PET-OMat-S (machine-learned potential) predicts that Zr4Sc2C3 [C2/m] has a transverse speed of sound in a polycrystal of 3.004 km/s and an elastic Debye temperature of 385.8 K. PBEsol gives Ba2YLuO5 [P1] a transverse speed of sound in a polycrystal of 2.617 km/s and an elastic Debye temperature of 333.5 K.